r2SCAN meta-GGA gives Ca$_2$HfZrO$_6$ (space group P2$_1$/c) a volumetric mass density of 5.79 g/cc, an energy relative to competing phases of 0 meV atom⁻¹ and a cohesive energy E$_c$ of 6.95 eV atom⁻¹.